## monolayer MoSeTe stacked on monolayer WSe$_{2}$
r²SCAN+rVV10 with HSE06 band edges results
conduction band offset E$_{c}$(top layer) − E$_{c}$(bottom layer): 0.0833 eV

## Cu$_{4}$Si$_{4}$Y$_{3}$ (#71), (001)-oriented surface
r²SCAN results
surface energy σ: 1.67 J/m2

## FePd/a-ZrO$_{2}$ interface
r²SCAN results
remark: a learned potential made the glass
vacuum work function of the electrode cleaved from the insulator: 4.62 eV
unrelaxed work of separation: 1.17 J/m2

## Pm-3m HoHg(110) on Pn-3m Cu2O(110)
r²SCAN+rVV10 results
minimum interfacial distance: 2.01 Å
interface dipole potential: -0.526 eV